Computed values

Within r2SCAN+rVV10, the band of the Mo-O stretch of O bonded to Mo and Si (mixed with the Si-O stretch of O bonded to Mo and Si; one mode per cell) at the reacting site after the step O-MoCl4* + NH3 → O-MoCl3(NH2)* + HCl (earlier: MoCl5 binds at O-H and loses Cl as HCl) on α-cristobalite SiO2(101) with 4.9 single silanols per nm² (1.6 nm² cell) (remark: such values missed their lab check in r2SCAN+rVV10; the product may have lower forms) is found to have a harmonic wavenumber of 970 cm-1 and a harmonic wavenumber after deuteration (H → D) of 969 cm-1.
The band of the antisymmetric B-H stretch of BH2 bonded to Si (one mode per cell) at the reacting site after the step BH3(g) → BH2* + H* (at two bonded surface atoms (bare Si and bare Si)) on H/Si(110) (H-capped everywhere but the reacting site) (simulation cell of 1.3 nm²) was studied in rev-vdW-DF2 (remark: the product may have lower forms), where its harmonic wavenumber equals 2603 cm-1.